Simulation summary

Task: estimate the DFT-r2SCAN result for ScInGeO (space group R-3m).
Answer: enthalpy of formation -1.20 eV atom⁻¹

Q: What does PET-OMAD-S (machine-learned potential) give for ZnSnN2 (space group P-6m2) (remark: doubtful: it includes the strain energy of another functional's geometry)?
A: The enthalpy of formation is 0.70 eV atom⁻¹.

Q: What does rVV10 give for Ge2SSe (space group Pmn2_1) ([100], [001] shear strain component = +3.6%)?
A: The E(ε) − E(0) is 3.222 meV/atom and the tangential stress is 1.223 GPa.

Task: estimate the PET-OMat-S (machine-learned potential) result for GeSi3O8 (space group Immm) (uniaxial [010] strain of -4.5%).
Answer: atomic volume 8.2 Å³/atom

Q: What does DFT-r2SCAN give for MnCoFe2 (space group C2/m) ([100], [010] shear strain component = +3.38%)?
A: The calculated bandgap is 0.00 eV.

Q: What does DFT-PBE give for ScRuP (space group P-62m) (biaxial ε∥ = -2%, (0001) plane)?
A: The unit-cell edge length a is 6.429 Å, the lattice parameter c is 3.694 Å, the mass density is 6.668 g/cm³, the ⟨dNN⟩ is 2.516 Å, the min. P–1NN distance is 2.427 Å and the maximum distance from P to its first-shell neighbors is 2.676 Å.

Task: estimate the DFT-PBEsol result for Ag3LiS2 (space group Ibam) (uniaxial [100] strain of +0.75%).
Answer: maximum distance from Li to its first-shell neighbors 2.419 Å

Q: What does DFT (LDA) give for Sr3ZrHfTiO9 (space group Amm2) (biaxial ε∥ = +0.75%, (100) plane)?
A: The direction-averaged hole mass mh (harmonic mean) is 1.355 m0, the E(ε) − E(0) is 1.556 meV/atom and the mean biaxial stress (tension positive) is 2.767 GPa.

Q: What does DFT-PBEsol give for ZrTi4N5 (space group R-3m) (uniaxial [0001] strain of +1%)?
A: The atomic volume is 9.8 Å³/atom.

Q: What does DFT-PBE give for PtAu (space group P-6m2) (remark: doubtful: it includes the strain energy of another functional's geometry)?
A: The total-energy difference E − E_Pm is -8.73 meV/atom.

Q: What does DFT-PBEsol give for a sheet of Bi2S3 (-1% biaxial strain in its plane)?
A: The frequency of the lowest Γ-point optical mode (negative values denote imaginary frequencies) is 35.15 cm-1.

Task: estimate the DFT-PBEsol result for NaInSi2O6 pyroxene.
Answer: mass density 4.091 g/cm³, ⟨dNN⟩ 1.753 Å, unit-cell edge length a 9.966 Å, cell length b 9.149 Å, lattice parameter c 5.412 Å and β (conventional cell) 107.4 degrees
When it is measured, the density is 4.13 g/cm³ (pyroxene, calculated from X-ray cell).

Task: estimate the MS2 result for CrIr3 (space group Pm-3m).
Answer: DOS near EF (about ±0.2 eV) 0.656 states/eV per atom, mean magnitude of the group velocity on the Fermi surface 5.762 10⁵ m/s, spin polarization near the Fermi level 39.26 % and maximum spin magnetic moment on a single atom 1.918 Bohr magnetons

Task: estimate the DFT-r2SCAN result for SnSi3Ge4 (space group Cm) (-1.5% biaxial strain in the (100) plane).
Answer: unit-cell edge length a 14.98 Å, cell length b 3.940 Å, lattice parameter c 6.847 Å, mass density 4.558 g/cm³, ⟨dNN⟩ 2.411 Å and min. Ge–1NN distance 2.391 Å

Q: What does DFT (LDA) give for AlB2-type NbB2 (space group P6/mmm)?
A: The atomic volume is 9.0 Å³/atom.

Q: What does PET-OMat-S (machine-learned potential) give for Li2TaOsO6 (space group R3) (biaxial ε∥ = -1.2%, (0001) plane)?
A: The atomic volume is 10.5 Å³/atom.

Q: What does DFT-PBEsol give for SrAgSH (space group P4/nmm)?
A: The electron effective mass is 0.25 m0.

Q: What does DFT (LDA) give for FeTaO4 (space group C2/m)?
A: The maximum spin magnetic moment on a single atom is 3.928 Bohr magnetons.
As measured, FeTaO4 (P42/mnm) has an ordered moment of 2.96 μB (for Fe, 77 K).

Task: estimate the DFT-PBEsol result for FeCrSi2 (space group P2_1).
Answer: net magnetization 0.16 μB per atom

Q: What does PET-MAD-S 1.6 (machine-learned potential) give for Si2N2O (space group Cmc21) (-1.6% biaxial strain in the (001) plane)?
A: The E(ε) − E(0) is 6.028 meV/atom and the mean biaxial stress (tension positive) is -4.969 GPa.

Task: estimate the DFT (LDA) result for Ni2InAs (space group Pmn2_1).
Answer: enthalpy of formation -0.31 eV atom⁻¹

Q: What does PET-OMAD-S (machine-learned potential) give for rock-salt AgBr (space group Fm-3m)?
A: The vL (polycrystal) is 3.044 km s⁻¹, the speed of sound (shear waves, polycrystal) is 1.172 km s⁻¹ and the ΘD (elastic) is 139.4 K.
When it is measured, the longitudinal speed of sound is 2.9 km/s and the Debye temperature is 140 K (calorimetric).

Q: What does HSE06@PBE give for alpha-PbF2 (space group Pnma)?
A: The calculated bandgap is 5.48 eV.
Experimentally, PbF2 (CaF2 type, Fm-3m) has a band gap of 5.0 eV (approximate).

Q: What does PET-OMat-S (machine-learned potential) give for Zr3Ti3Hg2 (space group R32) (biaxial ε∥ = +2%, (10-10) plane)?
A: The E(ε) − E(0) is 9.327 meV/atom and the mean biaxial stress (tension positive) is 3.601 GPa.